Calculated properties

We ran r²SCAN+rVV10 on the (100) surface of BaIrNiAs2 in I-4m2 (6.0 Å film) and found that its work function is 3.48 eV.

When a hexagonal RuCoNi2(11-20) slab in No. 187 (6.4 Å film) is calculated with HSE06 (remark: doubtful: the run may have ended in a false, metastable or unconverged electronic or spin state), the work function is 4.38 eV.

We ran HISS on an orthorhombic Pt5NiGeSi2(010) slab in No. 38 (11.5 Å film) and found that its work function is 5.14 eV.

We ran r²SCAN+SOC on a tetragonal V7Rh(100) slab in No. 139 (6.3 Å film) and found that its work function is 4.76 eV.

When the (101) surface of MnPt4Ni5 in P4/m (9.2 Å film) is calculated with EV93, the work function is 4.20 eV.

When a cubic CoV(110) slab in No. 221 (6.1 Å film) is calculated with r²SCAN (remark: doubtful), the work function is 4.48 eV.

We ran LDA on a sheet of ScIBr in P21/m (4 layers) and found that its work function is 3.62 eV.

When the (100) surface of MnAu3 in I4/mmm (4.0 Å film) is calculated with LDA, the work function is 5.08 eV.

We ran PBEsol on a tetragonal Al2BP2As(100) slab in No. 119 (7.3 Å film) and found that its work function is 4.89 eV.

When a monoclinic Pt2AgB(110) slab in No. 11 (12.5 Å film) is calculated with r²SCAN+SOC, the work function is 4.96 eV.

When a hexagonal CaAu2In(10-10) slab in No. 194 (4.1 Å film) is calculated with r²SCAN (remark: doubtful), the work function is 3.58 eV.

When a hexagonal HfCu2(11-20) slab in No. 191 (6.3 Å film) is calculated with r²SCAN, the work function is 4.26 eV.

We ran r²SCAN on a (11-20)-cut slab of ZrAuGa (about 9 Å thick, with Cu for the outermost Au) and found that its work function is 4.22 eV.

We ran HSE06 on a (100)-cut slab of Y2Zn2Al (about 10 Å thick (on the ordered crystal's own axes), with La for the outermost Y) and found that its work function is 2.59 eV.

When the (100) surface of W2Pt4Ni3 in C2/m (8.1 Å film) is calculated with TASK, the work function is 3.79 eV.

When a tetragonal SrPd2ZnAl(100) slab in No. 119 (6.3 Å film) is calculated with PBEsol, the work function is 3.76 eV.